First-principles data

1. O interstitial in amorphous InGaZnO<sub>4</sub> (cooling rate 270 K/ps), at a site where it rests at charge 0 as a peroxide ion, with O bonded to Ga at 2.05 Å, and O bonded to Zn at 1.98 Å, In at 2.28 Å, In at 2.29 Å: HISS (remark: a learned potential made the glass; not checked against measurements, and a related check on crystals missed; a single hole may be bound too weakly; one site in one model; includes a lasting rearrangement of the glass; a lower form of another sort isn't counted) (0/-) level's depth below the conduction band minimum 1.36 eV, (-/2-) level's depth below the conduction band minimum 2.05 eV, (0/-) level relative to the valence band maximum 2.06 eV, (-/2-) level relative to the valence band maximum 1.37 eV
2. compacted amorphous SiO<sub>2</sub>, one NH3 molecule, at one cell's limiting aperture, a ring window of 11 Si and 11 O atoms, centered 2.13 Å from the closest atom of the undeformed glass, nearest contact H–O 1.93 Å: r2SCAN+rVV10 (remark: the glass is a bond-switching model; a lower path may be missing) hop length 3.0 Å, largest shift in position of a glass atom from before to after the hop 1.3 Å, saddle-point energy of that single hop relative to its higher-energy endpoint (lower-precision settings) 0.65 eV, migration energy E<sub>m</sub> for that individual jump from its deeper side, computed with coarser settings 0.87 eV